First-principles data

According to r²SCAN (CP2K, on a learned potential's structure, mesh ang: 28, transmission mesh ang: 130), a (10-13) grain boundary in Ru with C at interstitial sites 1 and 3 has an area-specific resistance of 0.621 fΩ m².
At the r²SCAN (CP2K, on a learned potential's structure, mesh ang: 28, transmission mesh ang: 130) level, a Σ13(320) boundary in copper decorated with oxygen at interstitial void 3 shows an area-specific resistance of 0.708 fΩ m².
According to r²SCAN (our DFT code, on a learned potential's structure), a Σ27(115) grain boundary in Cu with its roomy atom taken out has an area-specific resistance of 0.408 fΩ m².
According to LDA (CP2K, unrelaxed, basis: double-ζ polarised, grid ry: 600, mesh ang: 24, reach ang: 12, transmission mesh ang: 130), the Ru (11-23) grain boundary has an area-specific resistance of 0.651 fΩ m².